Calculated properties

NbC$_8$ in P6/mmm was studied in PBEsol, where its logarithmic mean energy of the phonons that couple equals 29.6 meV, its London penetration depth without defects equals 59 nm, its coherence length without defects equals 170 nm, its spread of the superconducting gap over the Fermi surface equals 108 % and its product of λ and the phonons' mean square energy equals 1451 meV².
ScZrTc$_4$ in P6$_3$mc (spin-orbit: if heavy) was studied in r2SCAN, where its logarithmic mean energy of the phonons that couple equals 14.8 meV, its London penetration depth without defects in r2SCAN, with any correction for spin-orbit coupling equals 76 nm, its coherence length without defects in r2SCAN, with any correction for spin-orbit coupling equals 13 nm, its spread of the superconducting gap over the Fermi surface in r2SCAN, with any correction for spin-orbit coupling equals 28 % and its product of λ and the phonons' mean square energy in r2SCAN, with any correction for spin-orbit coupling equals 361 meV².
Within r2SCAN, Ti$_3$Pt$_3$GaGeSi in Cm is found to have a logarithmic mean energy of the phonons that couple of 19.5 meV and a product of λ and the phonons' mean square energy in r2SCAN of 184 meV².
Within r2SCAN, WMo$_3$Re$_4$ in Pmm2 is found to have a logarithmic mean energy of the phonons that couple of 13.5 meV, a London penetration depth without defects in r2SCAN of 60 nm, a coherence length without defects in r2SCAN of 11 nm, a spread of the superconducting gap over the Fermi surface in r2SCAN of 27 % and a product of λ and the phonons' mean square energy in r2SCAN of 390 meV².
Li$_4$RhH$_4$ in I4/m (spin-orbit: if heavy) was studied in r2SCAN, where its logarithmic mean energy of the phonons that couple equals 42.7 meV and its product of λ and the phonons' mean square energy in r2SCAN, with any correction for spin-orbit coupling equals 2012 meV².
MoB$_2$ in R$\bar{3}$m (spin-orbit: if heavy) was studied in r2SCAN, where its logarithmic mean energy of the phonons that couple equals 37.8 meV and its product of λ and the phonons' mean square energy in r2SCAN, with any correction for spin-orbit coupling equals 436 meV².
Within r2SCAN, MgPtGe in Pnma is found to have a logarithmic mean energy of the phonons that couple of 9.4 meV, a London penetration depth without defects in r2SCAN of 47 nm, a coherence length without defects in r2SCAN of 904 nm and a product of λ and the phonons' mean square energy in r2SCAN of 107 meV².
Within r2SCAN, Ti$_3$NbC$_2$N$_2$ in R$\bar{3}$m (spin-orbit: if heavy) is found to have a logarithmic mean energy of the phonons that couple of 34.5 meV, a London penetration depth without defects in r2SCAN, with any correction for spin-orbit coupling of 40 nm, a coherence length without defects in r2SCAN, with any correction for spin-orbit coupling of 61 nm, a spread of the superconducting gap over the Fermi surface in r2SCAN, with any correction for spin-orbit coupling of 37 % and a product of λ and the phonons' mean square energy in r2SCAN, with any correction for spin-orbit coupling of 1285 meV².
Ni$_3$Be$_5$ in Im$\bar{3}$m (spin-orbit: if heavy) was studied in r2SCAN, where its logarithmic mean energy of the phonons that couple equals 27.6 meV and its product of λ and the phonons' mean square energy in r2SCAN, with any correction for spin-orbit coupling equals 524 meV².
Within r2SCAN, Sc$_4$GeS$_3$ in P4/mmm (spin-orbit: if heavy) is found to have a logarithmic mean energy of the phonons that couple of 19.1 meV, a London penetration depth without defects in r2SCAN, with any correction for spin-orbit coupling of 56 nm, a coherence length without defects in r2SCAN, with any correction for spin-orbit coupling of 253 nm, a spread of the superconducting gap over the Fermi surface in r2SCAN, with any correction for spin-orbit coupling of 161 % and a product of λ and the phonons' mean square energy in r2SCAN, with any correction for spin-orbit coupling of 263 meV².
Li4RhH5 in I4/m was studied in PBEsol, where its logarithmic mean energy of the phonons that couple equals 48.2 meV, its London penetration depth without defects equals 55 nm, its coherence length without defects equals 128 nm, its spread of the superconducting gap over the Fermi surface equals 85 % and its product of λ and the phonons' mean square energy equals 3449 meV².
Al$_2$B$_5$ in C2/m (spin-orbit: if heavy) was studied in r2SCAN, where its logarithmic mean energy of the phonons that couple equals 57.0 meV, its London penetration depth without defects in r2SCAN, with any correction for spin-orbit coupling equals 34 nm, its coherence length without defects in r2SCAN, with any correction for spin-orbit coupling equals 978 nm, its spread of the superconducting gap over the Fermi surface in r2SCAN, with any correction for spin-orbit coupling equals 62 % and its product of λ and the phonons' mean square energy in r2SCAN, with any correction for spin-orbit coupling equals 2138 meV².
Within PBEsol, Li5RhN4 in P4/m is found to have a logarithmic mean energy of the phonons that couple of 19.1 meV, a London penetration depth without defects of 63 nm, a coherence length without defects of 111 nm, a spread of the superconducting gap over the Fermi surface of 105 % and a product of λ and the phonons' mean square energy of 826 meV².
Within r2SCAN, rock-salt TiC (spin-orbit: if heavy) is found to have a logarithmic mean energy of the phonons that couple of 49.7 meV and a product of λ and the phonons' mean square energy in r2SCAN, with any correction for spin-orbit coupling of 688 meV².
Within PBEsol, beta″-MgAl$_3$ is found to have a logarithmic mean energy of the phonons that couple of 23.7 meV, a London penetration depth without defects of 24 nm, a coherence length without defects of 2971 nm and a product of λ and the phonons' mean square energy of 281 meV².
BeAl4B7 in P-6m2 (spin-orbit: if heavy) was studied in r2SCAN, where its logarithmic mean energy of the phonons that couple equals 46.9 meV, its London penetration depth without defects in r2SCAN, with any correction for spin-orbit coupling equals 29 nm, its coherence length without defects in r2SCAN, with any correction for spin-orbit coupling equals 3085 nm and its product of λ and the phonons' mean square energy in r2SCAN, with any correction for spin-orbit coupling equals 1437 meV².
Nb$_2$B$_2$C in R$\bar{3}$m was studied in PBEsol, where its logarithmic mean energy of the phonons that couple equals 32.4 meV, its London penetration depth without defects equals 50 nm, its coherence length without defects equals 31 nm, its spread of the superconducting gap over the Fermi surface equals 32 % and its product of λ and the phonons' mean square energy equals 1579 meV².
B1 VC (spin-orbit: if heavy) was studied in r2SCAN, where its logarithmic mean energy of the phonons that couple equals 28.1 meV, its London penetration depth without defects in r2SCAN, with any correction for spin-orbit coupling equals 44 nm, its coherence length without defects in r2SCAN, with any correction for spin-orbit coupling equals 18 nm, its spread of the superconducting gap over the Fermi surface in r2SCAN, with any correction for spin-orbit coupling equals 60 % and its product of λ and the phonons' mean square energy in r2SCAN, with any correction for spin-orbit coupling equals 1402 meV².
Within PBEsol, Li$_2$ScTiB$_6$ in P$\bar{6}$m2 is found to have a logarithmic mean energy of the phonons that couple of 54.1 meV, a London penetration depth without defects of 63 nm, a coherence length without defects of 684 nm, a spread of the superconducting gap over the Fermi surface of 406 % and a product of λ and the phonons' mean square energy of 1619 meV².
Ti$_2$V$_2$C$_3$ in Cmmm was studied in r2SCAN, where its logarithmic mean energy of the phonons that couple equals 38.8 meV and its product of λ and the phonons' mean square energy in r2SCAN equals 696 meV².
TiNb$_2$C$_3$ in P$\bar{3}$m1 was studied in PBEsol, where its logarithmic mean energy of the phonons that couple equals 35.3 meV, its London penetration depth without defects equals 40 nm, its coherence length without defects equals 108 nm, its spread of the superconducting gap over the Fermi surface equals 29 % and its product of λ and the phonons' mean square energy equals 1297 meV².
Within PBEsol, MoRe3O8 in P2 is found to have a logarithmic mean energy of the phonons that couple of 40.9 meV and a product of λ and the phonons' mean square energy of 630 meV².
Within r2SCAN, Hf2NbC3 in P-3m1 is found to have a logarithmic mean energy of the phonons that couple of 30.3 meV, a London penetration depth without defects in r2SCAN of 51 nm, a coherence length without defects in r2SCAN of 189 nm, a spread of the superconducting gap over the Fermi surface in r2SCAN of 34 % and a product of λ and the phonons' mean square energy in r2SCAN of 1091 meV².
La$_3$Al in Pm$\bar{3}$m was studied in PBEsol, where its logarithmic mean energy of the phonons that couple equals 7.4 meV, its London penetration depth without defects equals 72 nm, its coherence length without defects equals 16 nm, its spread of the superconducting gap over the Fermi surface equals 20 % and its product of λ and the phonons' mean square energy equals 124 meV².
Within r2SCAN, Sc$_3$O$_2$S$_2$ in R$\bar{3}$m (spin-orbit: if heavy) is found to have a logarithmic mean energy of the phonons that couple of 31.2 meV, a London penetration depth without defects in r2SCAN, with any correction for spin-orbit coupling of 101 nm, a coherence length without defects in r2SCAN, with any correction for spin-orbit coupling of 9 nm, a spread of the superconducting gap over the Fermi surface in r2SCAN, with any correction for spin-orbit coupling of 82 % and a product of λ and the phonons' mean square energy in r2SCAN, with any correction for spin-orbit coupling of 1435 meV².
RbNiN2 in P4/mmm (spin-orbit: if heavy) was studied in r2SCAN, where its logarithmic mean energy of the phonons that couple equals 12.7 meV and its product of λ and the phonons' mean square energy in r2SCAN, with any correction for spin-orbit coupling equals 582 meV².